{"compound": "perovskite CaTiO3 with 1 Nb for Ti and 1 N for O in 8 formula units", "system": "lowest arrangement found, stress-free, space group P1, pseudocubic axes a ≤ b ≤ c, single domain at 0 K and fixed strain", "method": "r2SCAN+rVV10 with PBEsol's Born charges and ε∞", "remark": "this method missed its lab check; functionals disagree on how polar it is; the cell is polar, so this may be a frozen ferroelectric's response; r2SCAN+rVV10 overestimates undoped CaTiO3's permittivity", "⟨εs⟩": 152, "static dielectric constant along a": 162, "static εr along b": 183, "static dielectric constant along c": 111}
{"compound": "monoclinic (P21/c) Hf0.75Zr0.25O2 with uncompensated vacancies on 3.12% of the O sites", "system": "stress-free, one quasi-random Hf24Zr8O62 cell", "method": "DFT-LDA", "remark": "not checked against measurements", "mean strain-clamped static permittivity, electronic plus ionic": 18.3, "direction-averaged optical permittivity": 5.57, "smallest principal component of the clamped static dielectric tensor": 15.0, "intermediate principal static dielectric constant at constant strain": 18.8, "largest principal low-frequency dielectric constant, clamped (fixed strain)": 21.2}
{"compound": "polar Pca2₁ ZrO2 containing Ga on 6.25% of cation sites together with compensating O-site vacancies on 1.56% of O sites", "system": "(001) film, +1% epitaxial strain, one Zr30Ga2O63 SQS supercell", "method": "DFT-LDA", "remark": "not checked against measurements", "mean strain-clamped static permittivity, electronic plus ionic": 28.8, "static relative permittivity εr along the film normal at constant strain": 35.5, "direction-averaged optical permittivity": 5.42, "static dielectric constant for E ∥ a (long axis), clamped cell": 21.8, "clamped static relative permittivity along b": 29.1, "static k value along the polar c axis at fixed strain": 35.5}
{"compound": "polar Pca2₁ HfO2 containing Mg on 3.12% of cation sites together with compensating O-site vacancies on 1.56% of O sites", "system": "(111) film, -1% epitaxial strain, one Hf31MgO63 SQS supercell", "method": "r2SCAN+rVV10", "remark": "not checked against measurements", "mean strain-clamped static permittivity, electronic plus ionic": 20.2, "static relative permittivity εr along the film normal at constant strain": 21.1, "direction-averaged optical permittivity": 4.67, "static dielectric constant for E ∥ a (long axis), clamped cell": 18.0, "clamped static relative permittivity along b": 21.4, "static k value along the polar c axis at fixed strain": 21.1}
{"compound": "SrTiO3 crystallized in a perovskite lattice", "system": "(111) film at +1% biaxial strain, space group Cc, pseudocubic axes a ≤ b ≤ c, single domain at 0 K and fixed strain", "method": "r2SCAN+rVV10 with PBEsol's Born charges and ε∞", "remark": "this method missed its lab check; a very soft mode makes the permittivity uncertain normal to the film; functionals disagree over twofold along one direction; functionals disagree on how polar it is; the cell is polar, so this may be a frozen ferroelectric's response; omits the quantum motion that keeps real SrTiO3 non-polar", "⟨εs⟩": 282, "total (electronic + ionic) out-of-plane dielectric constant": 207, "static dielectric constant along a": 174, "static εr along b": 370, "static dielectric constant along c": 301}
{"compound": "charge-compensated Al/Si co-doped polar orthorhombic HfO2 (Pca2_1) with Al on 6.25% and Si on 3.12% of cation sites and vacancies on 1.56% of O sites", "system": "relaxed lattice parameters and positions (zero stress), one Hf29Al2SiO63 SQS, no configurational averaging", "method": "GGA-PBEsol", "mean strain-clamped static permittivity, electronic plus ionic": 27.2, "static dielectric constant for E ∥ a (long axis), clamped cell": 20.0, "clamped static relative permittivity along b": 26.9, "static k value along the polar c axis at fixed strain": 34.6}
{"compound": "tetragonal (P42/nmc) ZrO2 with Gd on 6.25% of the cation sites and compensating vacancies on 1.56% of the O sites", "system": "clamped to the polar phase's (111) plane at -3% biaxial strain, in its own lowest orientation, one quasi-random Zr30Gd2O63 cell", "method": "r²SCAN", "remark": "the same calculation in r2SCAN+rVV10 missed its lab check; the tetragonal cell is distorted, and is tetragonal only on average", "mean strain-clamped static permittivity, electronic plus ionic": 24.5, "clamped static out-of-plane κ for a fourfold axis about 55° to the film normal": 21.4, "smallest principal component of the clamped static dielectric tensor": 17.6, "intermediate principal static dielectric constant at constant strain": 23.4, "largest principal low-frequency dielectric constant, clamped (fixed strain)": 32.5}
{"compound": "HfO2, tetragonal, S.G. P42/nmc, cation sites 6.25% La and 6.25% Ta", "system": "relaxed lattice parameters and positions (zero stress), one Hf28La2Ta2O64 SQS, no configurational averaging", "method": "GGA-PBEsol", "remark": "the same calculation in r2SCAN+rVV10 missed its lab check; the tetragonal cell is distorted, and is tetragonal only on average", "mean strain-clamped static permittivity, electronic plus ionic": 35.4, "smallest principal component of the clamped static dielectric tensor": 22.1, "intermediate principal static dielectric constant at constant strain": 40.2, "largest principal low-frequency dielectric constant, clamped (fixed strain)": 44.0}
{"compound": "GdScO3 crystallized in a perovskite lattice", "system": "film orientation: (001), biaxial strain: +1%, space group: P21/m, axes: pseudocubic with a ≤ b, single domain, fixed strain, 0 K", "method": "r2SCAN+rVV10 with PBEsol's Born charges and ε∞", "remark": "not checked against measurements", "⟨εs⟩": 25.4, "total (electronic + ionic) out-of-plane dielectric constant": 22.4, "static dielectric constant along a": 25.0, "static εr along b": 28.9, "static dielectric constant along c": 22.3}
{"compound": "P21/c ZrO2 co-doped with 12.5% Al and 6.25% Si on the cation sublattice, charge-compensated by vacancies on 3.12% of O sites", "system": "relaxed lattice parameters and positions (zero stress), one Zr26Al4Si2O62 SQS, no configurational averaging", "method": "r2SCAN+rVV10", "remark": "linear only in small fields", "mean strain-clamped static permittivity, electronic plus ionic": 20.3, "smallest principal component of the clamped static dielectric tensor": 18.1, "intermediate principal static dielectric constant at constant strain": 21.1, "largest principal low-frequency dielectric constant, clamped (fixed strain)": 21.8}
{"compound": "Sn-doped polar orthorhombic HfO2 (Pca2₁) with Sn on 6.25% of cation sites", "system": "relaxed lattice parameters and positions (zero stress), one Hf30Sn2O64 SQS, no configurational averaging", "method": "DFT-LDA", "mean strain-clamped static permittivity, electronic plus ionic": 21.0, "static dielectric constant for E ∥ a (long axis), clamped cell": 18.7, "clamped static relative permittivity along b": 23.0, "static k value along the polar c axis at fixed strain": 21.2}
{"compound": "Er-substituted m-phase Hf0.5Zr0.5O2 (P21/c) with an Er cation fraction of 6.25% and a compensating O-vacancy fraction of 1.56%", "system": "εxx = εyy = -2% referred to the polar phase's (001) plane, this phase's own lowest-energy orientation, one SQS realization, Hf15Zr15Er2O63", "method": "DFT-LDA", "remark": "not checked against measurements", "mean strain-clamped static permittivity, electronic plus ionic": 17.2, "zero-frequency out-of-plane permittivity, strain-clamped, with the long axis along the film normal and an in-plane twofold axis": 15.0, "direction-averaged optical permittivity": 5.09, "smallest principal component of the clamped static dielectric tensor": 14.8, "intermediate principal static dielectric constant at constant strain": 18.0, "largest principal low-frequency dielectric constant, clamped (fixed strain)": 18.9}
{"compound": "In-substituted m-phase ZrO2 (P21/c) with an In cation fraction of 6.25% and a compensating O-vacancy fraction of 1.56%", "system": "εxx = εyy = -2% referred to the polar phase's (001) plane, this phase's own lowest-energy orientation, one SQS realization, Zr30In2O63", "method": "GGA-PBEsol", "remark": "not checked against measurements", "mean strain-clamped static permittivity, electronic plus ionic": 19.3, "zero-frequency out-of-plane permittivity, strain-clamped, with the long axis along the film normal and an in-plane twofold axis": 16.5, "direction-averaged optical permittivity": 5.28, "smallest principal component of the clamped static dielectric tensor": 16.2, "intermediate principal static dielectric constant at constant strain": 20.4, "largest principal low-frequency dielectric constant, clamped (fixed strain)": 21.4}
{"compound": "P42/nmc tetragonal ZrO2 containing 6.25% germanium on the metal sites", "system": "εxx = εyy = +2% referred to the polar phase's (001) plane, this phase's own lowest-energy orientation, one SQS realization, Zr30Ge2O64", "method": "r²SCAN", "remark": "the same calculation in r2SCAN+rVV10 missed its lab check; the tetragonal cell is distorted, and is tetragonal only on average", "mean strain-clamped static permittivity, electronic plus ionic": 22.3, "clamped static out-of-plane κ for a fourfold axis lying in the film plane": 25.6, "smallest principal component of the clamped static dielectric tensor": 17.1, "intermediate principal static dielectric constant at constant strain": 24.2, "largest principal low-frequency dielectric constant, clamped (fixed strain)": 25.7}
{"compound": "P42/nmc-phase ZrO2 whose cation sites are 6.25% Y and whose O sites are 1.56% vacant, the vacancies compensating the dopant", "system": "εxx = εyy = -3% referred to the polar phase's (001) plane, this phase's own lowest-energy orientation, one SQS realization, Zr30Y2O63", "method": "r²SCAN", "remark": "the same calculation in r2SCAN+rVV10 missed its lab check", "mean strain-clamped static permittivity, electronic plus ionic": 37.5, "static εr normal to the film (constant strain, C4 axis along the film normal)": 19.8, "smallest principal component of the clamped static dielectric tensor": 19.8, "intermediate principal static dielectric constant at constant strain": 43.7, "largest principal low-frequency dielectric constant, clamped (fixed strain)": 48.9}
{"compound": "Hf0.5Zr0.5O2 with the monoclinic P21/c structure and 9.38% cationic substitution by Ce", "system": "relaxed lattice parameters and positions (zero stress), one Zr15Hf14Ce3O64 SQS, no configurational averaging", "method": "r2SCAN+rVV10", "mean strain-clamped static permittivity, electronic plus ionic": 19.9, "smallest principal component of the clamped static dielectric tensor": 16.7, "intermediate principal static dielectric constant at constant strain": 20.6, "largest principal low-frequency dielectric constant, clamped (fixed strain)": 22.4}
{"compound": "polar Pca2₁ HfO2 containing Y on 18.8% of cation sites together with compensating O-site vacancies on 4.69% of O sites", "system": "relaxed lattice parameters and positions (zero stress), one Hf26Y6O61 SQS, no configurational averaging", "method": "HSE", "remark": "the polar phase is strongly distorted", "mean strain-clamped static permittivity, electronic plus ionic": 24.0, "static dielectric constant for E ∥ a (long axis), clamped cell": 20.3, "clamped static relative permittivity along b": 23.2, "static k value along the polar c axis at fixed strain": 28.6}
{"compound": "polar orthorhombic ZrO2 (space group Pca2₁)", "system": "(111)-oriented film, +1% biaxial strain", "method": "DFT-LDA", "remark": "not checked against measurements", "mean strain-clamped static permittivity, electronic plus ionic": 25.5, "static relative permittivity εr along the film normal at constant strain": 25.0, "direction-averaged optical permittivity": 5.50, "static dielectric constant for E ∥ a (long axis), clamped cell": 21.9, "clamped static relative permittivity along b": 28.0, "static k value along the polar c axis at fixed strain": 26.6}
{"compound": "monoclinic (P21/c) ZrO2 with Mg on 3.12% of the cation sites and Mo on 3.12% of the cation sites", "system": "stress-free, one quasi-random Zr30MgMoO64 cell", "method": "DFT-LDA", "mean strain-clamped static permittivity, electronic plus ionic": 20.2, "smallest principal component of the clamped static dielectric tensor": 16.4, "intermediate principal static dielectric constant at constant strain": 21.1, "largest principal low-frequency dielectric constant, clamped (fixed strain)": 23.1}
{"compound": "t-ZrO2 (space group P42/nmc) with 12.5% V on the cation sublattice and 3.12% compensating cation vacancies per cation site", "system": "relaxed lattice parameters and positions (zero stress), one Zr27V4O64 SQS, no configurational averaging", "method": "r²SCAN", "remark": "the same calculation in r2SCAN+rVV10 missed its lab check; the tetragonal cell is distorted, and is tetragonal only on average", "mean strain-clamped static permittivity, electronic plus ionic": 31.2, "smallest principal component of the clamped static dielectric tensor": 21.3, "intermediate principal static dielectric constant at constant strain": 33.5, "largest principal low-frequency dielectric constant, clamped (fixed strain)": 38.7}
{"compound": "polar Pca2₁ HfO2 containing Cd on 9.38% of cation sites together with compensating O-site vacancies on 4.69% of O sites", "system": "relaxed lattice parameters and positions (zero stress), one Hf29Cd3O61 SQS, no configurational averaging", "method": "HSE", "mean strain-clamped static permittivity, electronic plus ionic": 22.6, "static dielectric constant for E ∥ a (long axis), clamped cell": 20.0, "clamped static relative permittivity along b": 22.5, "static k value along the polar c axis at fixed strain": 25.1}
{"compound": "polar Pca2₁ HfO2 containing Lu on 18.8% of cation sites together with compensating O-site vacancies on 4.69% of O sites", "system": "relaxed lattice parameters and positions (zero stress), one Hf26Lu6O61 SQS, no configurational averaging", "method": "r2SCAN+rVV10", "remark": "the polar phase is strongly distorted; a more distorted form of the stress-free polar phase is lower", "mean strain-clamped static permittivity, electronic plus ionic": 23.8, "static dielectric constant for E ∥ a (long axis), clamped cell": 20.1, "clamped static relative permittivity along b": 23.9, "static k value along the polar c axis at fixed strain": 27.4}
{"compound": "Be-doped rock-salt MgO (2 Be replacing Mg in 16 formula units)", "system": "one quasi-random cell, (001) film clamped to the lattice of NbN, space group P1, pseudocubic axes a ≤ b, single domain at 0 K and fixed strain", "method": "GGA-PBEsol", "remark": "the same calculation in r2SCAN+rVV10 missed its lab check; r2SCAN+rVV10 misses the rise in permittivity seen in real (Be,Mg)O films", "⟨εs⟩": 14.1, "total (electronic + ionic) out-of-plane dielectric constant": 7.97, "static dielectric constant along a": 17.0, "static εr along b": 17.3, "static dielectric constant along c": 7.98}
{"compound": "monoclinic (P21/c) Hf0.5Zr0.5O2 with Si on 6.25% of the cation sites", "system": "clamped to the polar phase's (111) plane at +3% biaxial strain, in its own lowest orientation, one quasi-random Hf15Zr15Si2O64 cell", "method": "r2SCAN+rVV10", "remark": "not checked against measurements", "mean strain-clamped static permittivity, electronic plus ionic": 20.1, "out-of-plane static permittivity at fixed strain, long axis about 55° and twofold axis about 55° from the film normal, with the normal inside the obtuse monoclinic angle": 19.7, "direction-averaged optical permittivity": 4.75, "smallest principal component of the clamped static dielectric tensor": 16.5, "intermediate principal static dielectric constant at constant strain": 21.4, "largest principal low-frequency dielectric constant, clamped (fixed strain)": 22.4}
{"compound": "Al-doped ferroelectric HfO2 (Pca21, 6.25% cation substitution, 1.56% of O sites vacant for charge compensation) with dopants filling adjacent (001) cation planes one after another", "system": "supercell of Hf30Al2O63, σij = 0 for all components", "method": "r2SCAN+rVV10", "mean strain-clamped static permittivity, electronic plus ionic": 21.2, "static dielectric constant for E ∥ a (long axis), clamped cell": 18.7, "clamped static relative permittivity along b": 22.6, "static k value along the polar c axis at fixed strain": 22.4}
{"compound": "Ge-doped polar orthorhombic Hf0.5Zr0.5O2 (Pca2₁) with Ge on 6.25% of cation sites", "system": "(111) film, -1% epitaxial strain, one Hf15Zr15Ge2O64 SQS supercell", "method": "r²SCAN", "remark": "not checked against measurements", "mean strain-clamped static permittivity, electronic plus ionic": 24.8, "static relative permittivity εr along the film normal at constant strain": 26.6, "direction-averaged optical permittivity": 4.82, "static dielectric constant for E ∥ a (long axis), clamped cell": 19.5, "clamped static relative permittivity along b": 27.1, "static k value along the polar c axis at fixed strain": 27.7}
{"compound": "P42/nmc tetragonal HfO2 containing 25% zirconium on the metal sites", "system": "relaxed lattice parameters and positions (zero stress), one Hf24Zr8O64 SQS, no configurational averaging", "method": "r²SCAN", "remark": "the same calculation in r2SCAN+rVV10 missed its lab check; functionals disagree widely", "mean strain-clamped static permittivity, electronic plus ionic": 96.0, "smallest principal component of the clamped static dielectric tensor": 17.1, "intermediate principal static dielectric constant at constant strain": 130.4, "largest principal low-frequency dielectric constant, clamped (fixed strain)": 140.6}
{"compound": "perovskite CaTiO3 with 1 Y for Ti and 1 F for O in 8 formula units", "system": "lowest arrangement found, stress-free, space group P1, pseudocubic axes a ≤ b ≤ c, single domain at 0 K and fixed strain", "method": "DFT-LDA", "remark": "the same calculation in r2SCAN+rVV10 missed its lab check; the cell is polar, so this may be a frozen ferroelectric's response; r2SCAN+rVV10 overestimates undoped CaTiO3's permittivity", "⟨εs⟩": 70.5, "static dielectric constant along a": 66.9, "static εr along b": 84.7, "static dielectric constant along c": 59.9}
{"compound": "polar Pca2₁ HfO2 containing Er on 18.8% of cation sites together with compensating O-site vacancies on 4.69% of O sites", "system": "relaxed lattice parameters and positions (zero stress), one Hf26Er6O61 SQS, no configurational averaging", "method": "r2SCAN+rVV10", "remark": "the polar phase is strongly distorted; linear only in small fields", "mean strain-clamped static permittivity, electronic plus ionic": 25.0, "static dielectric constant for E ∥ a (long axis), clamped cell": 20.6, "clamped static relative permittivity along b": 23.5, "static k value along the polar c axis at fixed strain": 30.9}
{"compound": "polar Pca2₁ ZrO2 containing Sr on 3.12% of cation sites together with compensating O-site vacancies on 1.56% of O sites", "system": "(001) film, -3% epitaxial strain, one Zr31SrO63 SQS supercell", "method": "DFT-LDA", "remark": "not checked against measurements", "mean strain-clamped static permittivity, electronic plus ionic": 23.4, "static relative permittivity εr along the film normal at constant strain": 27.3, "direction-averaged optical permittivity": 5.46, "static dielectric constant for E ∥ a (long axis), clamped cell": 19.5, "clamped static relative permittivity along b": 23.3, "static k value along the polar c axis at fixed strain": 27.3}
{"compound": "o-Hf0.5Zr0.5O2 (Pca2₁, polar) with 1.56% of O sites vacant and uncompensated", "system": "relaxed lattice parameters and positions (zero stress), one Hf16Zr16O63 SQS, no configurational averaging", "method": "GGA-PBEsol", "remark": "not checked against measurements", "mean strain-clamped static permittivity, electronic plus ionic": 24.2, "direction-averaged optical permittivity": 5.55, "static dielectric constant for E ∥ a (long axis), clamped cell": 21.4, "clamped static relative permittivity along b": 26.6, "static k value along the polar c axis at fixed strain": 24.6}
{"compound": "Hf-alloyed anatase TiO2 with 3 Hf on the Ti sublattice per 8 formula units", "system": "single SQS, zero stress, space group P2, ideal anatase axes with a ≤ b, single domain at 0 K and constant strain", "method": "GGA-PBEsol", "remark": "the same calculation in r2SCAN+rVV10 missed its lab check; a very soft mode makes the permittivity uncertain along one axis; the cell is polar, so this may be a frozen ferroelectric's response", "⟨εs⟩": 127, "static dielectric constant along a": 177, "static εr along b": 177, "static dielectric constant along c": 26.7}